First-principles data

AgCuSr [I-4m2, #119], (100)-oriented surface, 6.4 Å film; r2SCAN; average nearest-neighbor distance ⟨dNN⟩: 2.713 Å; film thickness (nucleus to nucleus): 4.407 Å; separation of the closest pair of atoms: 2.362 Å
Ni2Zr2Ge3 [P21/m], Au substituting for Ni, 1 in 8; r2SCAN; density of states N(E) averaged over approximately EF ± 0.4 eV: 0.445 states/eV per atom
CrLaN4Zr2 [P2_1/m, #11], O_N center (next to 1 Cr), 1 in 16; HSE06; substitution energy E_sub: -1.97 eV
GaIrO6Sr [P312, #149], (11-20)-oriented surface, 10.3 Å film; EV93; IP: 5.37 eV
half-Heusler DyPtSb; SCAN+rVV10; density of states N(E) averaged over approximately EF ± 0.4 eV: 1.455 states/eV per atom; spin polarization P close to the Fermi level: -91.66 %; maximum local spin moment: 4.822 μ_B
Cu2Sb2SnSr [P-3m1, #164], Te_Sb center, 1 in 8; BLYP; density of states N(E) averaged over approximately EF ± 0.4 eV: 0.227 states/eV per atom
Hf5Si4 [P4_12_12, #92], As_Si center (site 1 of 2), 1 in 16; PBEsol; density of states N(E) averaged over approximately EF ± 0.4 eV: 0.480 states/eV per atom
Al2Hf2Ir2MnNi [P-4m2, #115]; r2SCAN; atomic volume: 14.7 Å³ per atom
Yb2SnGe2 [P4/mbm], neutral Sn vacancy, 30-atom cell, from the pure elements; r2SCAN (remark: doubtful); formation energy: 0.86 eV
CdI2 [P-3m1, #164], 2D sheet, 4 layers; HSE06+D3; average nearest-neighbor distance ⟨dNN⟩: 3.001 Å; distance between the outermost atomic planes: 24.42 Å; average layer spacing d_avg: 7.003 Å
MoPt4Rh4 [I4/mmm, #139]; MS-B86bl; density of states N(E) averaged over approximately EF ± 0.2 eV: 0.930 states/eV per atom
Rh3Ti [Pm-3m, #221], Mo_Ti center, 1 in 8; optPBE-vdW; substitution energy E_sub: 1.27 eV